Simulation summary

We ran PBEsol on the Cu<sub>Al</sub> defect in intermetallic RhAl [Pm-3m] (remark: not checked against measurements) and found that its relative formation energy of Cu (most stable site = 0) under extreme Rh-rich conditions, at which a native defect forms at no energy cost is 0.00 eV, its relative formation energy of Cu (most stable site = 0) under extreme Al-rich conditions, at which a native defect forms at no energy cost is 0.91 eV and its relative formation energy of Cu (most stable site = 0) at chemical potentials midway between the two limits is 0.00 eV.
When the Cu<sub>Mo</sub> defect in intermetallic Mo<sub>3</sub>Al [Pm-3n] is calculated with r2SCAN (remark: not checked against measurements), the relative formation energy of Cu (most stable site = 0) under extreme Mo-rich conditions, at which a native defect forms at no energy cost is 2.33 eV, the relative formation energy of Cu (most stable site = 0) under extreme Al-rich conditions, at which a native defect forms at no energy cost is 0.00 eV and the relative formation energy of Cu (most stable site = 0) at chemical potentials midway between the two limits is 0.95 eV.
We ran PBEsol on the Cu<sub>i</sub> defect in intermetallic Ni<sub>2</sub>Al<sub>3</sub> [P-3m1] (remark: not checked against measurements) and found that its relative formation energy of Cu (most stable site = 0) under extreme Ni-rich conditions, at which a native defect forms at no energy cost is 0.00 eV, its relative formation energy of Cu (most stable site = 0) under extreme Al-rich conditions, at which a native defect forms at no energy cost is 0.78 eV and its relative formation energy of Cu (most stable site = 0) at chemical potentials midway between the two limits is 0.32 eV.
When the Cu<sub>Ni</sub> defect in nickel silicide NiSi [Pnma] is calculated with RPBE (remark: not checked against measurements), the relative formation energy of Cu (most stable site = 0) under extreme Ni-rich conditions, at which a native defect forms at no energy cost is 1.46 eV, the relative formation energy of Cu (most stable site = 0) under extreme Si-rich conditions, at which a native defect forms at no energy cost is 0.00 eV and the relative formation energy of Cu (most stable site = 0) at chemical potentials midway between the two limits is 0.00 eV.
When Cu on Ni's site in Ni2Si [Pnma] (the 4c Ni site whose nearest neighbor is Si at 2.29 Å) is calculated with r2SCAN (remark: not checked against measurements), the relative formation energy of Cu (most stable site = 0) under extreme Ni-rich conditions, at which a native defect forms at no energy cost is 1.15 eV, the relative formation energy of Cu (most stable site = 0) under extreme Si-rich conditions, at which a native defect forms at no energy cost is 0.14 eV and the relative formation energy of Cu (most stable site = 0) at chemical potentials midway between the two limits is 0.14 eV.
When the Cu<sub>Mo</sub> defect in molybdenum silicide Mo<sub>3</sub>Si [Pm-3n] is calculated with PBEsol (remark: not checked against measurements), the relative formation energy of Cu (most stable site = 0) under extreme Mo-rich conditions, at which a native defect forms at no energy cost is 2.90 eV, the relative formation energy of Cu (most stable site = 0) under extreme Si-rich conditions, at which a native defect forms at no energy cost is 0.00 eV and the relative formation energy of Cu (most stable site = 0) at chemical potentials midway between the two limits is 1.04 eV.
When the Cu<sub>Si</sub> defect in molybdenum silicide MoSi<sub>2</sub> [I4/mmm] is calculated with PBEsol (remark: not checked against measurements), the relative formation energy of Cu (most stable site = 0) under extreme Mo-rich conditions, at which a native defect forms at no energy cost is 0.00 eV, the relative formation energy of Cu (most stable site = 0) under extreme Si-rich conditions, at which a native defect forms at no energy cost is 3.16 eV and the relative formation energy of Cu (most stable site = 0) at chemical potentials midway between the two limits is 0.00 eV.
We ran r2SCAN on the Cu<sub>Al</sub> defect in intermetallic Ru<sub>2</sub>Al<sub>3</sub> [I4/mmm] (Al 4e site) (remark: not checked against measurements) and found that its relative formation energy of Cu (most stable site = 0) under extreme Ru-rich conditions, at which a native defect forms at no energy cost is 0.00 eV, its relative formation energy of Cu (most stable site = 0) under extreme Al-rich conditions, at which a native defect forms at no energy cost is 2.11 eV and its relative formation energy of Cu (most stable site = 0) at chemical potentials midway between the two limits is 0.34 eV.
We ran PBEsol on the Cu<sub>Si</sub> defect in tungsten silicide WSi<sub>2</sub> [I4/mmm] (remark: not checked against measurements) and found that its relative formation energy of Cu (most stable site = 0) under extreme W-rich conditions, at which a native defect forms at no energy cost is 0.00 eV, its relative formation energy of Cu (most stable site = 0) under extreme Si-rich conditions, at which a native defect forms at no energy cost is 2.30 eV and its relative formation energy of Cu (most stable site = 0) at chemical potentials midway between the two limits is 0.00 eV.
When the Cu<sub>Ru</sub> defect in intermetallic RuAl [Pm-3m] is calculated with PBEsol (remark: not checked against measurements), the relative formation energy of Cu (most stable site = 0) under extreme Ru-rich conditions, at which a native defect forms at no energy cost is 0.13 eV, the relative formation energy of Cu (most stable site = 0) under extreme Al-rich conditions, at which a native defect forms at no energy cost is 0.00 eV and the relative formation energy of Cu (most stable site = 0) at chemical potentials midway between the two limits is 0.00 eV.
When the Cu<sub>Co</sub> defect in cobalt silicide CoSi<sub>2</sub> [Fm-3m] is calculated with PBEsol (remark: not checked against measurements), the relative formation energy of Cu (most stable site = 0) under extreme Co-rich conditions, at which a native defect forms at no energy cost is 0.00 eV, the relative formation energy of Cu (most stable site = 0) under extreme Si-rich conditions, at which a native defect forms at no energy cost is 0.00 eV and the relative formation energy of Cu (most stable site = 0) at chemical potentials midway between the two limits is 0.00 eV.
We ran RPBE on the Cu<sub>Nb</sub> defect in intermetallic Al<sub>3</sub>Nb [I4/mmm] (D0₂₂ phase) (remark: not checked against measurements) and found that its relative formation energy of Cu (most stable site = 0) under extreme Al-rich conditions, at which a native defect forms at no energy cost is 0.00 eV, its relative formation energy of Cu (most stable site = 0) under extreme Nb-rich conditions, at which a native defect forms at no energy cost is 2.83 eV and its relative formation energy of Cu (most stable site = 0) at chemical potentials midway between the two limits is 0.92 eV.
When Cu on Si's site in RhSi [Pnma] is calculated with PBEsol (remark: not checked against measurements), the relative formation energy of Cu (most stable site = 0) under extreme Rh-rich conditions, at which a native defect forms at no energy cost is 0.00 eV, the relative formation energy of Cu (most stable site = 0) under extreme Si-rich conditions, at which a native defect forms at no energy cost is 3.54 eV and the relative formation energy of Cu (most stable site = 0) at chemical potentials midway between the two limits is 0.53 eV.
When the Cu<sub>Ni</sub> defect in intermetallic NiAl [Pm-3m] is calculated with r2SCAN (remark: not checked against measurements), the relative formation energy of Cu (most stable site = 0) under extreme Ni-rich conditions, at which a native defect forms at no energy cost is 0.79 eV, the relative formation energy of Cu (most stable site = 0) under extreme Al-rich conditions, at which a native defect forms at no energy cost is 0.00 eV and the relative formation energy of Cu (most stable site = 0) at chemical potentials midway between the two limits is 0.00 eV.